Computed values

With r2SCAN, we obtain for GaMnV6 (space group Amm2, no. 38) a calculated VBM–CBM gap of 0.00 eV.

With r2SCAN, we obtain for CaSr3N2Cl2 (space group Cm, no. 8) a distance between the nearest calcium and nitrogen atoms of 2.46 Å, a distance between the nearest strontium and nitrogen atoms of 2.57 Å and a distance between the nearest strontium and chlorine atoms of 3.04 Å.

Calculations on CuAg2PO4 (space group P1, no. 1) with r2SCAN yield a calculated dE_g^dir/d ln V of 1.45 eV and a bulk modulus of 74.2 GPa.

With r²SCAN+U, we obtain for Ti6CCl12 (space group P1) a magnetic moment of 0.00 μB/atom.

With r2SCAN, we obtain for IrCrSe4 (space group P21/c, no. 14) a calculated VBM–CBM gap of 0.00 eV.

With r²SCAN+rVV10, we obtain for In2La5Te2 (space group Cmce, no. 64) a shear modulus of 20.6 GPa, a Young's modulus of 54.4 GPa, a Poisson coefficient of 0.32, a density ρ of 6.56 g/cm^3, a bulk modulus of 49.4 GPa and a universal anisotropy index A^U of 0.83.

With r²SCAN+U+rVV10, we obtain for CoS2O6F2 (space group P-3) an elastic stiffness constant C11 of 60.2 GPa, an elastic stiffness constant C12 of 5.3 GPa, an elastic stiffness constant C13 of 14.8 GPa, an elastic stiffness constant C33 of 31.3 GPa, an elastic stiffness constant C44 of 17.1 GPa and an elastic stiffness constant C14 of -6.7 GPa.

Calculations on U3SrRb4O12 (space group Im-3m, no. 229) with r2SCAN yield a Vzz at the Rb nucleus of 3.11 ×10²¹ V/m², an EFG asymmetry (Rb) of 0.00, a magnitude of CQ(Rb) of 10.0 MHz, a Rb NQR frequency ν_NQR (highest line) of 5.02 MHz, a Vzz at the Sr nucleus of 0.00 ×10²¹ V/m² and a Vzz at the U nucleus of 36.1 ×10²¹ V/m².

Calculations on Cu2AuSiS4 (space group I-42m) with r2SCAN yield an unscreened free-electron (Drude) plasma energy of 2.24 eV, a lowest bare plasma energy over all polarisations of 1.90 eV, a lowest volume plasmon energy Ep of 18.46 eV, a solar absorptance at zero transmittance of 74 %, a luminous transmittance T_lum for a 10 nm thin film of 87 % and a hyperbolic bandwidth of 0.00 eV.

Calculations on Zn2Mg3As4 (space group C2/m, no. 12) with r2SCAN yield a mean Bader basin volume V_Bader of Mg of 6.8 Å3, a mean Bader basin volume V_Bader of Zn of 15.1 Å3 and a mean Bader basin volume V_Bader of As of 32.3 Å3.

With r²SCAN+U, we obtain for FeLi2GeO4 (space group Pmn21, no. 31) a distance between the nearest germanium and oxygen atoms of 1.76 Å, a distance between the nearest lithium and oxygen atoms of 1.95 Å and a distance between the nearest iron and oxygen atoms of 1.99 Å.

With r2SCAN, we obtain for AlBaF6 (space group R-3m, no. 166) an imaginary part of the relative permittivity at 633 nm of 0.16.

Calculations on RhCaP (space group P213, no. 198) with r2SCAN (remark: metallic, and in good metals electrons carry most of the heat) yield a bulk/shear modulus ratio of 4.73, a longitudinal elastic wave velocity (vl) of 5.13 km/s, a shear wave velocity of 2.08 km/s, an average elastic wave velocity vm of 2.36 km/s, a Debye temperature (ΘD) of 261 K and a lower limit of lattice thermal conductivity of 0.71 W/(m·K).

Calculations on SrAg2 (space group P6/mmm) with r2SCAN yield a Vzz at the Sr nucleus of -0.72 ×10²¹ V/m², an EFG asymmetry (Sr) of 0.00, a magnitude of CQ(Sr) of 5.31 MHz, a Sr NQR frequency ν_NQR (highest line) of 0.885 MHz, a Vzz at the Ag nucleus of 8.26 ×10²¹ V/m² and an EFG asymmetry (Ag) of 0.00.

Calculations on PtNiFeV (space group I-4m2, no. 119) with r2SCAN yield a Pt 5d orbital occupancy per atom of 8.9 and an occupied Pt 5d band centre relative to EF of -4.48 eV.

With r²SCAN+rVV10, we obtain for Ca3Mg2Cu2Sb4 (space group P-3m1) an E_form of -0.81 eV/atom.